optB88-vdW on rev-vdW-DF2 geometries predicts that an ordered monolayer of the alkyne C12H5F17 (R-C≡CH → RCC* + ½ H2, R = 1H,1H,2H,2H-perfluorodecyl) on bare Rh(111) (3.22 molecules per nm², 2 per cell) (remark: this kind of calculation missed its lab check; such changes were mostly too negative; noisy by about 0.05 eV) has a change in work function on coating of 0.09 eV.
BEEF-vdW on rev-vdW-DF2 geometries gives an ordered monolayer of the phosphonic acid C11H26NO3P (R-PO(OH)2 → RPO3H* + ½ H2, R = 11-aminoundecyl) on pristine Ag(111) (packing density 4.63 molecules/nm², 1 per supercell) (remark: this kind of calculation missed its lab check; such changes were mostly too negative) a change in work function on coating of -1.40 eV.
r²SCAN+rVV10 on rev-vdW-DF2 geometries predicts that an ordered monolayer of the amine C12H27N (R-NH2 → RNH2*, R = dodecyl) on bare wurtzite ZnO(10-10) (packing density 3.98 molecules/nm², 2 per supercell) (remark: this kind of calculation missed its lab check; such changes were mostly too negative) has a change in work function on coating (the step in the vacuum level, with no band bending) of -2.44 eV.
r²SCAN+rVV10 on rev-vdW-DF2 geometries predicts that an ordered monolayer of the phosphonic acid C11H26NO3P (R-PO(OH)2 → RPO3H* + ½ H2, R = 11-aminoundecyl) on pristine Ni(111) (packing density 3.85 molecules/nm², 1 per supercell) (remark: this kind of calculation missed its lab check; such changes were mostly too negative) has a change in work function on coating of -1.70 eV.